Task: estimate the r2SCAN+D4 result for W3MoS8 (P-6m2).
Answer: density 6.87 g/cm³ and energy above competing phases 0 meV/atom

Task: estimate the r²SCAN result for BaNi₂Ge₂ (I4/mmm).
Answer: density 6.54 g/cm³, energy above competing phases 31 meV/atom, cohesive energy 4.30 eV/atom and states at Fermi level 0.52 per eV per atom

Task: estimate the r²SCAN result for Sc7MoB24O48 (P1).
Answer: density 2.63 g/cm³, energy above competing phases 51 meV/atom and cohesive energy 6.78 eV/atom

Task: estimate the r²SCAN result for Pb₂HgO₂(SO₄) (P1̄).
Answer: density 7.40 g/cm³, energy above competing phases -10 meV/atom and cohesive energy 3.92 eV/atom

Task: estimate the r²SCAN result for Ca₂Ga₂O₂Se₃ (P3̄m1).
Answer: density 4.22 g/cm³, energy above competing phases 54 meV/atom and cohesive energy 4.44 eV/atom

Task: estimate the r2SCAN+rVV10 result for Nb₂Te₂S (P2₁/m).
Answer: density 6.94 g/cm³, energy above competing phases 31 meV/atom, cohesive energy 5.12 eV/atom and states at Fermi level 0.37 per eV per atom

Q: What does r²SCAN give for Ca₂TiWO₆ (P2₁/c)?
A: The density is 5.87 g/cm³, the energy above competing phases is 84 meV/atom, the cohesive energy is 6.40 eV/atom and the states at Fermi level is 0.26 per eV per atom.

Task: estimate the r²SCAN result for Gd₂Ni₂In (Cmmm).
Answer: density 8.77 g/cm³, energy above competing phases -22 meV/atom, cohesive energy 4.43 eV/atom and states at Fermi level 0.60 per eV per atom

Q: What does r2SCAN+rVV10 give for RuMo₂Te₄ (P1)?
A: The density is 7.53 g/cm³, the energy above competing phases is 34 meV/atom and the cohesive energy is 4.39 eV/atom.

Q: What does r²SCAN give for LiCu₃Si (Cmcm)?
A: The density is 6.50 g/cm³, the energy above competing phases is 32 meV/atom, the cohesive energy is 3.74 eV/atom and the states at Fermi level is 0.23 per eV per atom.

Q: What does r²SCAN give for Nb₂VC₂ (C2/m)?
A: The density is 7.09 g/cm³, the energy above competing phases is 34 meV/atom, the cohesive energy is 7.15 eV/atom and the states at Fermi level is 0.41 per eV per atom.

Task: estimate the GGA-PBEsol result for hexagonal zirconium monoxide.
Answer: density 7.07 g/cm³, energy above competing phases -63 meV/atom and states at Fermi level 0.04 per eV per atom